Ga-Zn-O in the amorphous phase (Ga:Zn at. ratio 5:1), O atom (neighbours Ga at 1.85 Å (which has 4 O), Ga at 1.90 Å (4 O), Zn at 2.16 Å (4 O), Ga at 2.17 Å (4 O); 2.48 Å from the defect) at an O vacancy holding one H (charge 0; as H on metal; the missing O was bonded to 2 Ga and 1 Zn; nearest metals Ga at 1.8 Å, Zn at 2.0 Å, Ga at 2.2 Å, Ga at 2.6 Å and Ga at 2.8 Å) by LAK on r2SCAN geometries (remark: not checked against measurements; a learned potential made the glass; this form is never the stable one in HSE06) → ¹⁷O Fermi contact term -60.9 MHz, ¹⁷O hyperfine coupling Axx (smallest-magnitude principal value) -54.4 MHz, intermediate-magnitude principal value of the ¹⁷O hyperfine tensor -54.5 MHz, ¹⁷O hyperfine coupling Azz (largest-magnitude principal value) -73.7 MHz
perovskite SrHfO3 with 1 Ta for Hf and 1 N for O in 8 formula units, lowest arrangement found, stress-free, space group P1 by HSE06 on r2SCAN+rVV10 geometries (remark: not checked against measurements) → computed electronic band gap 4.6 eV
gaseous TiEtCl⁺, cation of: chloro(ethyl)titanium by ωB97M-V//ωB97X-D3(BJ) → ground state multiplicity M 2
monoclinic (P21/c) ZrO2 with Y on 12.5% of the cation sites and F on 6.25% of the anion sites, stress-free, one quasi-random Zr28Y4O60F4 cell by DFT (PBEsol) (remark: not checked against measurements) → shortest pseudocubic lattice parameter 5.190 Å, intermediate-length cell edge in the pseudocubic setting 5.223 Å, largest of the three pseudocubic cell lengths 5.344 Å
4H-SiC in P6₃mc, complex of a missing Si atom and an interstitial O atom, 4H polytype, charge +1, spin 1/2, on the hexagonal site of Si, about Cs symmetry, nucleus: Si with 4 C at 1.84 to 1.89 Å, 1.84 Å from the atom with the most spin, mean of 3 alike by r2SCAN on HSE06 geometries (remark: a lower, rearranged state exists) → site spin magnetisation (Voronoi-cell integration) 0.007 electrons
O interstitial in amorphous In-Ga-Zn-O (In:Ga:Zn = 5:1:3), at a site where it rests at charge 0 as a peroxide ion, with O bonded to Zn at 2.02 Å, Zn at 2.03 Å, In at 2.40 Å, and O bonded to In at 2.13 Å, In at 2.14 Å, Fermi level at the conduction band minimum, against ½O2 by r2SCAN meta-GGA (remark: a learned potential made the glass; not checked against measurements, and a related check on crystals missed; one site in one model) → charged-state formation energy (q = 0) 0.76 eV
gaseous CF3OO⁺, triplet, in loosely held pieces, cation of: trifluoromethylperoxyl radical by ωB97X-D3(BJ) → lowest Hirshfeld spin population on a single O atom 0.89, maximum Hirshfeld net spin (α − β) at any one oxygen centre 1.08
rutile SnO₂ in P4₂/mnm, Sn-site Ga by r2SCAN with HSE06 band edges + a polaron self-interaction correction (remark: this method missed its lab check on levels) → ZPL energy for electron capture by the 0 charge state 1.90 eV, lattice relaxation energy for electron capture by the 0 charge state 0.98 eV, average phonon energy ⟨ħω⟩ for electron trapping at a defect of charge 0 55 meV, lower bound on the Huang–Rhys factor S for electron capture in charge state 0 17.9, classical electron capture barrier for charge state 0 0.22 eV, emission bandwidth at 300 K for electron capture by a center of charge 0 0.61 eV